HSE gives NbTe$_3$ (Cmcm, orthorhombic) a calculated energy gap of 0.00 eV.

r2SCAN+rVV10 predicts that AgUSe3 (R-3) has a calculated energy gap of 0.91 eV.

HSE gives Co$_2$O$_3$F (Cmcm, orthorhombic) a calculated energy gap of 1.02 eV.

HSE gives BaSn(AsO$_4$)$_2$ (C2/m, monoclinic) a calculated energy gap of 4.84 eV.